With DFT-r2SCAN, we obtain for Ba2NdSbO6 (space group R-3) an electron band mass of 0.49 m_0. With DFT-r2SCAN, we obtain for AuBe₁₂ (space group I4/mmm, #139) a Fermi-level DOS projected onto Au 5d orbitals (per eV per Au atom) of 0.20. Calculations on Sr₆PtAu₂ (space group P2₁/c, #14) with DFT-r2SCAN yield a formation energy per atom of -0.6 eV per atom. Calculations on RbBaNbSe₄ (space group P2₁/m, #11) with r²SCAN+rVV10 yield an electric field gradient Vzz at Rb of 0.96 ×10²¹ V/m², an EFG asymmetry parameter η at the Rb site of 0.40, an abs(CQ) for Rb of 3.11 MHz, a Rb NQR frequency ν_NQR (highest line) of 1.59 MHz, an electric field gradient Vzz at Ba of -5.54 ×10²¹ V/m² and an EFG asymmetry parameter η at the Ba site of 0.90. Calculations on alpha″-Cd₃As₂ (space group P4₂/nmc, #137) with r²SCAN+rVV10 yield a mean net atomic charge of Cd from Bader analysis of 0.56 e and a mean net atomic charge of As from Bader analysis of -0.85 e. With DFT-r2SCAN, we obtain for La4NiPt2 (space group C2/m) an electronic DOS at the Fermi energy of 0.68 per eV per atom. With DFT-r2SCAN, we obtain for PbCuSF (space group P4/nmm, #129) a hole effective mass mh* in the (001) plane of 0.88 m_0 and an effective mass of holes in the c direction of 46 m_0. Calculations on RbCu₃Sc₂S₅ (space group Cmcm, #63) with DFT-HSE06 yield a computed minimum direct band gap of 2.11 eV and a computed electronic band gap Eg with SOC included of 2.11 eV.